Simulation summary

According to r²SCAN on HSE06 geometries, In replacing Hf (In_Hf) in monoclinic HfO2 [P21/c, No. 14] (charge 0, spin 1/2, about C1 symmetry, nucleus: O with 2 Hf at 2.03 to 2.08 Å and 1 In at 2.09 Å, 2.72 Å from the atom with the most spin) (remark: a lower, rearranged state exists; in a test radical the isotropic part was over 25% off the all-electron value) has an isotropic ¹⁷O hyperfine coupling a of -7.03 MHz and an axial ¹⁷O hyperfine coupling b (A∥ = a + 2b) of -5.71 MHz.

According to PBEsol on r²SCAN geometries, interstitial N (1.2 Å outside the electrode's outer plane; nearest its centre are N at 0.0 Å, N at 1.4 Å and Ti at 2.0 Å) in a stack of metal-insulator-metal stack (amorphous HfO2, TiN(001) electrodes, O excess of 5.2 atoms/nm²) (remark: atoms' shifts narrowly missed their lab check; one small model of the interface; the stack has a lower, rebuilt form; includes a wider rearrangement of the stack) has an initial-state O 1s binding-energy shift caused by the defect (one atom 2.7 Å from the defect's centre, the higher in value of 2 sorts there) of 0.51 eV, an initial-state N 1s binding-energy shift caused by the defect (one atom 2.7 Å from the defect's centre) of -0.16 eV, an initial-state Ti 2p binding-energy shift caused by the defect (one atom 2.9 Å from the defect's centre) of -0.20 eV, an initial-state O 1s binding-energy shift caused by the defect (one atom 3.0 Å from the defect's centre) of 0.01 eV, an initial-state Ti 2p binding-energy shift caused by the defect (one atom 3.1 Å from the defect's centre) of 0.01 eV and an initial-state N 1s binding-energy shift caused by the defect (one atom 3.2 Å from the defect's centre) of -0.07 eV.